Computed values

unsupported (01-12) slab of corundum-type α-Al2O3 (space group R-3c) containing 8 cation layers, 3 adsorbed H2O per face per 24 Å² surface unit cell, indices based on a 4.8 × 4.8 × 13.0 Å unit cell; one-shot HSE06 on r2SCAN+rVV10 orbitals and geometries (remark: not checked against measurements); formation energy from bulk corundum (α, R-3c) and free H2O molecules at 0 K -78.8 meV per cation